According to MS0, Bi_Sb in Sr2Au2Sb [Immm, No. 71] (16.7% Bi) has a N(E) within ~0.4 eV of E_F of 0.426 states/eV per atom. According to HSE06, a slab cut parallel to the (001) plane of WCr (about 12 Å thick, with Ta for the outermost W) has a theoretical bandgap energy of 0.0 eV. According to HSE12s, the (110) surface of Ca5Au4In [P4/mmm] (10.1 Å film) has a work function of 2.9 eV. At the r²SCAN level, the SrPb2F6(100) surface [Immm, No. 71] (8.3 Å film) shows an electron affinity χ of 1.3 eV.